GGA-PBEsol gives Al₃NPAs in P3m1 (-1.2% strain applied along the [0001] axis) a strain energy per atom of 1.507 meV/atom and a uniaxial stress (tension positive) of -2.284 GPa.
CHGNet 0.3.0 (machine-learned potential) predicts that a sheet of WTe2 (-0.8% biaxial strain in its plane) has a strain energy per atom of 1.016 meV/atom and an avg. in-plane σ2D (tension > 0) of -0.610 N/m.
MACE-MPA-0 (machine-learned potential) predicts that ordered PtGe₀.₅Si₀.₅ in Pmc2₁ (+0.75% isotropic strain within the (001) plane) has a strain energy per atom of 1.204 meV/atom and an average of the two in-plane principal stresses (tension taken as positive) of 1.594 GPa.
GGA-PBEsol predicts that SnSi4C5 in I-4m2 (-1.5% biaxial strain in the (100) plane) has a strain energy per atom of 8.239 meV/atom and an average of the two in-plane principal stresses (tension taken as positive) of -7.780 GPa.
PET-MAD-S 1.6+D3(BJ) (machine-learned potential) predicts that scheelite-type BiAsO₄ (+1% isotropic strain within the (001) plane) has a strain energy per atom of 1.962 meV/atom and an average of the two in-plane principal stresses (tension taken as positive) of 2.512 GPa.
GGA-PBE gives W₂N in P3̄1m (-1% isotropic strain within the (0001) plane) a strain energy per atom of 2.362 meV/atom and an average of the two in-plane principal stresses (tension taken as positive) of -2.832 GPa.
GGA-PBE predicts that chalcopyrite CuInSe₂ (-1% strain applied along the [001] axis) has a strain energy per atom of 0.320 meV/atom.
MACE-MPA-0 (machine-learned potential) gives MnFePt2 in I-4m2 (-1.5% uniaxial strain along [001]) a strain energy per atom of 1.668 meV/atom and a uniaxial stress (tension positive) of -2.453 GPa.
GGA-PBE gives ordered Sr₀.₅Ca₀.₅TiO₃ in Cmcm (ε_biax = +2% in the (001) plane, all other strains zero) a strain energy per atom of 10.68 meV/atom and an average of the two in-plane principal stresses (tension taken as positive) of 7.273 GPa.
GGA-PBE predicts that ordered In₀.₂₅Ga₀.₂₅Al₀.₅N in Pm (shear strain of +4.5% between the [001] and [010] directions) has a strain energy per atom of 6.982 meV/atom and a σ_shear of 4.088 GPa.
GGA-PBEsol gives Be₄La₂YScO₁₀ in P1 (-1% strain applied along the [001] axis) a strain energy per atom of 0.560 meV/atom and a uniaxial stress (tension positive) of -1.419 GPa.
PET-OMat-S (machine-learned potential) gives ordered Mg₀.₅Zn₀.₅SnO₃ in R3 (-1% isotropic strain within the (0001) plane) a strain energy per atom of 2.488 meV/atom and an average of the two in-plane principal stresses (tension taken as positive) of -3.337 GPa.
GGA-PBEsol gives LuScSi₂O₇ in C2 (-3% isotropic strain within the (001) plane) a strain energy per atom of 16.62 meV/atom and an average of the two in-plane principal stresses (tension taken as positive) of -7.396 GPa.
r2SCAN+rVV10 gives ordered W₀.₅Mo₀.₅S₂ in P6̄m2 (+2.25% isotropic strain within the (0001) plane) a strain energy per atom of 16.29 meV/atom and an average of the two in-plane principal stresses (tension taken as positive) of 6.277 GPa.
GGA-PBE gives a sheet of GeBi2Te4 (+3% biaxial strain in its plane) a strain energy per atom of 11.58 meV/atom and an avg. in-plane σ2D (tension > 0) of 2.643 N/m.
MACE-MPA-0 (machine-learned potential) predicts that ordered Zr₀.₅Ti₀.₅WSi₂ in Pm (shear strain of +3% between the [010] and [001] directions) (remark: doubtful: it relaxed to a cell whose proportions differ from the given one's by over 8%) has a strain energy per atom of 4.258 meV/atom and a σ_shear of 3.054 GPa.
MACE-MPA-0 (machine-learned potential) predicts that RuCo in P3m1 ([0001] axis strained by +1.6%, remaining dimensions unchanged) has a strain energy per atom of 4.192 meV/atom and a uniaxial stress (tension positive) of 6.513 GPa.
GGA-PBE predicts that cubic double perovskite Cs₂InSbBr₆ (-1% isotropic strain within the (111) plane) has a strain energy per atom of 0.409 meV/atom and an average of the two in-plane principal stresses (tension taken as positive) of -0.167 GPa.
GGA-PBE gives CdZn3O4 in Cm (+0.75% biaxial strain in the (001) plane) a strain energy per atom of 0.624 meV/atom and an average of the two in-plane principal stresses (tension taken as positive) of 1.117 GPa.
PET-OMAD-S+D3(BJ) (machine-learned potential) predicts that InGa3Se3S in P3m1 (+0.75% biaxial strain in the (0001) plane) has a strain energy per atom of 0.864 meV/atom and an average of the two in-plane principal stresses (tension taken as positive) of 0.798 GPa.
GGA-PBE gives ordered Rb₀.₅Na₀.₅HO in Pm (+3% isotropic strain within the (001) plane) a strain energy per atom of 3.439 meV/atom and an average of the two in-plane principal stresses (tension taken as positive) of 1.007 GPa.
PET-MAD-S 1.6 (machine-learned potential) predicts that ordered SnS₁.₇₅Se₀.₂₅ in R3m (-2.4% isotropic strain within the (101̄0) plane) has a strain energy per atom of 8.785 meV/atom and an average of the two in-plane principal stresses (tension taken as positive) of -2.521 GPa.
SevenNet-l3i5 (machine-learned potential) predicts that LiAg₂ in P2/m (+0.5% strain applied along the [010] axis) has a strain energy per atom of 0.050 meV/atom and a uniaxial stress (tension positive) of 0.185 GPa.
DFT-LDA predicts that 4H-SiC (-4.5% isotropic strain within the (0001) plane) has a strain energy per atom of 88.47 meV/atom and an average of the two in-plane principal stresses (tension taken as positive) of -33.32 GPa.
GGA-PBEsol predicts that ordered Sn₀.₂Ge₀.₄Si₀.₄ in Cm (ε_biax = +1.5% in the (001) plane, all other strains zero) has a strain energy per atom of 5.230 meV/atom and an average of the two in-plane principal stresses (tension taken as positive) of 2.370 GPa.
PET-MAD-S 1.6 (machine-learned potential) gives ZrSi2O6 in C222 (+4.5% biaxial strain in the (010) plane, other dimensions held) a strain energy per atom of 49.16 meV/atom and an average of the two in-plane principal stresses (tension taken as positive) of 9.736 GPa.
GGA-PBE gives TiSi₄C₅ in R3m (+1.2% isotropic strain within the (112̄0) plane) a strain energy per atom of 4.547 meV/atom and an average of the two in-plane principal stresses (tension taken as positive) of 5.513 GPa.
GGA-PBE predicts that TiO₂ in P6₂22 (+2% isotropic strain within the (101̄0) plane) has a strain energy per atom of 4.257 meV/atom and an average of the two in-plane principal stresses (tension taken as positive) of 1.794 GPa.
GGA-PBEsol predicts that ordered Hf₀.₂₅Zr₀.₇₅O₂ in Amm2 (+1.5% isotropic strain within the (001) plane) has a strain energy per atom of 8.294 meV/atom and an average of the two in-plane principal stresses (tension taken as positive) of 8.283 GPa.
PET-OMAD-S (machine-learned potential) predicts that Ti₄NbN₅ in C2/m (+1.5% isotropic strain within the (100) plane) has a strain energy per atom of 5.999 meV/atom and an average of the two in-plane principal stresses (tension taken as positive) of 6.522 GPa.
GGA-PBE gives Sr₂TiSnO₆ in Fm3̄m (-1.6% strain applied along the [110] axis) a strain energy per atom of 2.509 meV/atom and a uniaxial stress (tension positive) of -3.750 GPa.
PET-MAD-S 1.6 (machine-learned potential) predicts that Zr2N2S in P63/mmc (-3% uniaxial strain along [1-100]) has a strain energy per atom of 6.416 meV/atom and a uniaxial stress (tension positive) of -4.634 GPa.